First-principles data

When an In atom (neighbours O at 2.03, 2.08, 2.09, 2.17 and 2.36 Å; nearest metal Zn at 3.03 Å; 2.63 Å from the defect) at interstitial H (charge +1; as a hydroxyl; nearest metals Ga at 2.3 Å, Zn at 2.5 Å, In at 2.6 Å, Ga at 2.8 Å and Zn at 3.4 Å) in underdense amorphous InGaZnO$_4$ of density 5.24 g/cm³ is calculated with HSE06 on r2SCAN geometries (remark: such values missed their lab check, which had only other elements; a learned potential made the glass; includes a lasting rearrangement of the glass), the ¹¹⁵In quadrupolar coupling constant C_Q is 256 MHz and the electric field gradient asymmetry parameter is 0.53.